At the r2SCAN+D3(BJ)-ATM level, Al3Ga6As5TeSb3 [P3] (dopants far apart) shows an interaction energy of the pair (negative for attraction) of -0.007 eV.